{"compound": "(11-20)-oriented HgZn3S4 surface", "space_group": "P3m1", "system": "9.6 Å thick film", "method": "r2SCAN", "ionization energy [eV]": 6.10}
{"compound": "BaPdTe", "space_group": "P63/mmc", "system": "neutral vacancy on the tellurium sublattice, cell size N_atoms = 24", "method": "HSEsol", "calculated widest gap near the Fermi level [eV]": 0.237, "calculated gap between filled and empty levels [eV]": 0.237}
{"compound": "(110)-oriented UAu2Al2 surface", "space_group": "Cmme", "system": "4.3 Å thick film", "method": "HSE06", "remark": "not the ground state", "magnetic moment [μB per atom]": 0.69}
{"compound": "GaAl4N5", "space_group": "I4/m", "system": "substitutional mercury impurity at the gallium site, 1 in every 4 substituted", "method": "PBEsol", "remark": "doubtful: the moment doesn't fit the electron count, so bands are partly filled on this k-mesh", "net spin moment of the cell [μB]": 0.629, "largest spin moment on one atom [μB]": 0.101}